First-principles data

Crystal  Case  Method  Remark  Quadrupole coupling C_Q of ¹⁷O [MHz]
a-InGaZnO4 (cooling rate 270 K/ps)  O atom (bonded to 3 In and 1 Ga; 3.85 Å from the defect) at an O vacancy holding two H (charge +2; as one H on metal and a hydroxyl; the missing O was bonded to 1 In, 1 Ga and 2 Zn; nearest metals Ga at 1.8 Å, In at 2.1 Å, Zn at 2.4 Å, Zn at 2.5 Å and In at 3.5 Å)  LAK on r2SCAN geometries  such values missed their lab check; a learned potential made the glass  -2.37